A C atom (in C4H12NSi; bonded to 3 H and N; one of 2 alike) of the adsorbed product of the step O-H* + SiMe2(NMe2)2 → O-SiMe2(NMe2)* + HNMe2 on α-cristobalite SiO2 (101) with silanol number α_OH = 4.9 nm⁻² (single silanols) (adsorbate coverage of 0.61 per nm²) was studied in r2SCAN on r2SCAN+rVV10 geometries (remark: the product may have lower forms), where its Bader charge of C (ground state) equals 0.32 e, its Bader charge of C (with the core hole, counting its charge) equals -0.79 e, its adsorbate's gain of Bader electrons with the core hole (which overstates the charge transfer) equals 0.07 and its range of the initial-state C 1s shifts over the like atoms (highest less lowest) equals 0.29 eV. Within r2SCAN on r2SCAN+rVV10 geometries, a C atom (in C4H10AlO; bonded to 3 H and Al) of reacted AlMe2(OiPr) (split into C4H10AlO (on Ni and Si) and CH3 (on Si)) on bare NiSi(010), in the setting Pnma, whose b is the shortest axis (coverage 0.44 per nm²) (remark: the thin slab distorts; the surface is metastable, as it has a lower form; other products may be lower) is found to have a Bader charge of C (ground state) of -0.71 e, a Bader charge of C (with the core hole, counting its charge) of -1.34 e and an adsorbate's gain of Bader electrons with the core hole (which overstates the charge transfer) of 0.48.